Calculated properties

| compound | case | method | remark | quadrupole coupling C_Q of ¹¹⁵In [MHz] | field-gradient asymmetry η |
|---|---|---|---|---|---|
| a-InGaZnO₄ cooled at a rate of 3 × 10¹² K/s | In atom (with a share of the trapped electrons; neighbours O at 2.10, 2.25, 2.42 and 2.45 Å; nearest metal Ga at 2.66 Å; 3.48 Å from the defect) at interstitial H (charge -1; as a hydroxyl; nearest metals Ga at 2.4 Å, Zn at 2.5 Å, Zn at 2.9 Å, Zn at 2.9 Å and Ga at 3.1 Å) | LAK on r²SCAN geometries | such values missed their lab check, which had only other elements; a learned potential made the glass; metals trap two of the electrons, and in HSE06 such forms are almost never as stable as charge +1 | -355 | 0.71 |